{"compound": "Re on W's site beside O on Se's site in free-standing monolayer 2H-WSe2", "method": "dielectric-dependent range-separated hybrid r2SCAN", "remark": "such values missed their lab check", "trap level E_t − E_v (1+/0) [eV]": 1.34, "trap depth E_c − E_t (1+/0) [eV]": 1.23, "ε(+1/0) − E_vac [eV]": -4.42, "trap level E_t − E_v (0/1−) [eV]": 2.27, "trap depth E_c − E_t (0/1−) [eV]": 0.31, "ε(0/-1) − E_vac [eV]": -3.50}
{"compound": "2H-WS2", "space_group": "P63/mmc", "system": "interstitial As", "method": "DD-RSH-CAM", "remark": "a lower state may be missing; this method missed its lab check", "trap level E_t − E_v (2+/1+) [eV]": 0.33, "trap depth E_c − E_t (2+/1+) [eV]": 1.29, "trap level E_t − E_v (1+/1−) [eV]": 0.48, "trap depth E_c − E_t (1+/1−) [eV]": 1.14}
{"compound": "GeSi3", "space_group": "P-4m2", "system": "Na on Ge's site, an ordered alloy", "method": "G₀W₀@r2SCAN + r2SCAN relaxation energies", "remark": "a doubtful quasiparticle; not converged with the cell's size; not checked against measurements", "trap level E_t − E_v (0/1−) [eV]": 0.86}
{"compound": "In4AsP3", "space_group": "P-43m, no. 215", "system": "Na_i, an ordered alloy", "method": "r2SCAN+rVV10 with HSE06 band edges + a hydrogenic model with r2SCAN's band mass", "remark": "a lower state may be missing", "trap level E_t − E_v (1+/0) [eV]": 1.14, "trap depth E_c − E_t (1+/0) [eV]": 0.01}
{"compound": "pair of adjacent S vacancies in the same atomic plane of a freestanding 2H-MoS2 monolayer", "method": "r2SCAN+rVV10", "remark": "such values missed their lab check", "trap level E_t − E_v (0/1−) [eV]": 1.43, "trap depth E_c − E_t (0/1−) [eV]": 0.33, "ε(0/-1) − E_vac [eV]": -4.73, "trap level E_t − E_v (1−/2−) [eV]": 2.34, "trap depth E_c − E_t (1−/2−) [eV]": -0.58, "ε(-1/-2) − E_vac [eV]": -3.82}
{"compound": "baddeleyite-type hafnium oxide", "system": "Ru_i, net spin 0 μB at charge 0 and 1 μB at charge -1, in a metastable form at charge 0", "method": "HSE06", "remark": "one charge is never the lowest (negative U)", "trap level E_t − E_v (0/1−) [eV]": 4.46, "trap depth E_c − E_t (0/1−) [eV]": 1.26}
{"compound": "C at the S site of monolayer GeS in its puckered, phosphorene-type phase (free-standing)", "method": "rev-vdW-DF2", "remark": "such values missed their lab check", "trap level E_t − E_v (0/1−) [eV]": 1.07, "trap depth E_c − E_t (0/1−) [eV]": 0.58, "ε(0/-1) − E_vac [eV]": -4.08, "trap level E_t − E_v (1−/2−) [eV]": 1.89, "trap depth E_c − E_t (1−/2−) [eV]": -0.23, "ε(-1/-2) − E_vac [eV]": -3.27}
{"compound": "α-quartz silica", "system": "Sn_Si, net spin 0 μB at charge 0 and 1 μB at charge -1", "method": "HSE06", "remark": "the same atoms are lower as another defect", "trap level E_t − E_v (0/1−) [eV]": 6.23, "trap depth E_c − E_t (0/1−) [eV]": 1.59}
{"compound": "substitutional Pb on the Sn site in freestanding 1T-SnS2 monolayer", "method": "dielectric-dependent range-separated hybrid r2SCAN", "remark": "the defect holds the carrier little better than the perfect sheet does; one charge is never the lowest in HSE06 (negative U); such values missed their lab check", "trap level E_t − E_v (1+/0) [eV]": 0.22, "trap depth E_c − E_t (1+/0) [eV]": 3.36, "ε(+1/0) − E_vac [eV]": -7.80}
{"compound": "CaF2", "space_group": "Fm-3m", "system": "interstitial N", "method": "DD-RSH-CAM", "remark": "a lower state may be missing; the carriers may be the host's own; a charge may not be stable; the host's gap may be too wide; this method missed its lab check", "trap level E_t − E_v (3+/2+) [eV]": 3.18, "trap depth E_c − E_t (3+/2+) [eV]": 10.17, "trap level E_t − E_v (2+/1+) [eV]": 4.57, "trap depth E_c − E_t (2+/1+) [eV]": 8.77}
{"compound": "4H-silicon carbide", "system": "V_Si, on the quasi-cubic site of Si, net spin 3 μB at charge -1 and 2 μB at charge -2, in a metastable form at charge -1", "method": "HISS", "remark": "this method missed its lab check", "trap level E_t − E_v (1−/2−) [eV]": 2.74, "trap depth E_c − E_t (1−/2−) [eV]": 0.94}
{"compound": "N occupying the oxygen site in amorphous 1:1:2 In-Ga-Zn oxide", "system": "at an O site originally bonded to Ga at 1.92 Å, Zn at 1.94 Å, Zn at 2.03 Å, In at 2.20 Å", "method": "HSE06", "remark": "a learned potential made the glass; not checked against measurements, and a related check on crystals missed; one site in one model", "trap level E_t − E_v (1+/1−) [eV]": 1.46}
{"compound": "diamond cubic Si", "space_group": "Fd-3m", "system": "Hf on Si's site", "method": "r2SCAN with HSE06 band edges", "remark": "not converged with the cell's size; spin-orbit coupling matters here, and is left out; less sure for a partly filled d or f shell; a charge may not be stable", "trap level E_t − E_v (2+/1+) [eV]": 0.04, "trap depth E_c − E_t (2+/1+) [eV]": 1.10, "trap level E_t − E_v (1+/0) [eV]": 0.26, "trap depth E_c − E_t (1+/0) [eV]": 0.88}
{"compound": "rhombohedral aluminum fluoride", "system": "Si_Al", "method": "HSE06", "remark": "the host's gap may be too narrow; this method missed its lab check", "trap level E_t − E_v (1+/1−) [eV]": 8.76, "trap depth E_c − E_t (1+/1−) [eV]": 1.77}
{"compound": "β-silicon nitride", "space_group": "P6_3/m, no. 176", "system": "Mg_Si-V_N pair, on the N site with 3 Si neighbours at a mean 1.73 Å, net spin 0 μB at charge -1 and 1 μB at charge -2", "method": "HSE06", "trap level E_t − E_v (1−/2−) [eV]": 4.33, "trap depth E_c − E_t (1−/2−) [eV]": 1.43}
{"compound": "sinoite (disilicon dinitride oxide)", "system": "V_Si, net spin 1 μB at charge +1 and 0 μB at charge 0", "method": "DD-r2SCAN", "trap level E_t − E_v (1+/0) [eV]": 2.17, "trap depth E_c − E_t (1+/0) [eV]": 5.88}
{"compound": "h-BN", "space_group": "P63/mmc", "system": "O on N's site", "method": "HSE06", "remark": "the host's gap may be too narrow; this method missed its lab check", "trap level E_t − E_v (1+/1−) [eV]": 4.73, "trap depth E_c − E_t (1+/1−) [eV]": 0.78}
{"compound": "HfZrO4", "space_group": "P-1", "system": "Ge on Hf's site, an ordered alloy", "method": "r2SCAN with HSE06 band edges", "remark": "the host's gap may be too narrow; the carriers probably lie mostly on the host's atoms", "trap level E_t − E_v (0/2−) [eV]": 3.73, "trap depth E_c − E_t (0/2−) [eV]": 1.65}
{"compound": "hafnium silicate", "space_group": "I4_1/amd, no. 141", "system": "V_O, net spin 0 μB at charge 0 and 1 μB at charge -1", "method": "DD-r2SCAN", "remark": "one charge is never the lowest (negative U)", "trap level E_t − E_v (0/1−) [eV]": 7.21, "trap depth E_c − E_t (0/1−) [eV]": 1.38}
{"compound": "intralayer C interstitial in free-standing monolayer 2H-MoSe2", "method": "HSE06", "remark": "such values missed their lab check", "trap level E_t − E_v (2+/1+) [eV]": -0.32, "trap depth E_c − E_t (2+/1+) [eV]": 2.29, "ε(+2/+1) − E_vac [eV]": -6.04}
{"compound": "wurtzite aluminum nitride", "system": "Hf_Al-V_Al pair, in its lowest form at each charge", "method": "r²SCAN", "remark": "not checked against measurements", "trap level E_t − E_v (1−/2−) [eV]": 1.99, "rate of change with pressure of E_T − E_V for the (-1/-2) level [meV/GPa]": 4, "pressure derivative of the (-1/-2) level depth below the conduction-band minimum [meV/GPa]": 38}
{"compound": "zinc atom replacing tin in a free-standing SnO monolayer", "method": "r2SCAN+rVV10+SOC", "remark": "such values missed their lab check", "trap level E_t − E_v (2+/1+) [eV]": -1.13, "trap depth E_c − E_t (2+/1+) [eV]": 4.53, "ε(+2/+1) − E_vac [eV]": -6.99, "trap level E_t − E_v (1+/0) [eV]": -0.32, "trap depth E_c − E_t (1+/0) [eV]": 3.73, "ε(+1/0) − E_vac [eV]": -6.18}
{"compound": "cubic Sc2O3", "space_group": "Ia-3", "system": "interstitial Mg", "method": "HSE06", "remark": "a lower state may be missing; the carriers may be the host's own; the host's gap may be too narrow; this method missed its lab check", "trap level E_t − E_v (2+/1+) [eV]": 4.85, "trap depth E_c − E_t (2+/1+) [eV]": 0.87, "trap level E_t − E_v (1+/0) [eV]": 5.14, "trap depth E_c − E_t (1+/0) [eV]": 0.59}
{"compound": "C adatom on free-standing monolayer 2H-MoTe2", "method": "r2SCAN+rVV10+SOC", "remark": "the same atoms are lower as another defect; such values missed their lab check", "trap level E_t − E_v (0/2−) [eV]": 1.58, "trap depth E_c − E_t (0/2−) [eV]": -0.55, "ε(0/-2) − E_vac [eV]": -3.36}